| Crystal | System | Theory | Remark | Energy relative to the polar phase [meV per 4-atom cell] |
|---|---|---|---|---|
| monolayer SnSe in the SnS structure | at -2% strain along the armchair axis with the other axis held, in a form that is relaxed from a start with the two planes slid opposite ways, and the metals close together between the chalcogens, on the polar form's lattice | LDA | not checked against measurements; it has no polar well | 367.41 |